DFT results

Q: What does HSE give for Ag on Si's site in 4H-SiC in P63mc (4H polytype, charge -2, spin 1/2, on the hexagonal site of Si, about C1 symmetry, nucleus: C with 4 Si at 1.87 to 1.90 Å, 2.91 Å from the atom with the most spin)?
A: The A(¹³C) principal value (smallest in magnitude) is 7.21 MHz, the intermediate-magnitude principal value of the ¹³C hyperfine tensor is 7.31 MHz, the A(¹³C) principal value (largest in magnitude) is 24.1 MHz and the core spin-polarisation contribution to the ¹³C Fermi contact term is -6.19 MHz.

Q: What does HSE give for Ru at a substitutional site in cubic diamond (C) (charge +1, spin 1/2, about D2d symmetry, nucleus: C with 4 C at 1.53 to 1.55 Å, 3.92 Å from the atom with the most spin, mean of 4 alike)?
A: The A(¹³C) principal value (smallest in magnitude) is 2.85 MHz, the intermediate-magnitude principal value of the ¹³C hyperfine tensor is 2.98 MHz, the A(¹³C) principal value (largest in magnitude) is 6.13 MHz and the core spin-polarisation contribution to the ¹³C Fermi contact term is -0.72 MHz.